r2SCAN predicts that In on Hf's site near the interface of amorphous HfO2 on amorphous InGaZn4O7 (2.6 Å into the amorphous HfO2 from interface 1, at a site bonded to 7 O) (remark: one site in one model; includes a wider rearrangement of the stack; involves a charge at which the stack's own anions bond to each other; the same calculation in HSE06 missed its lab check) has a (+1/-1) charge transition level above the a-InGaZn4O7 VBM of 0.58 eV.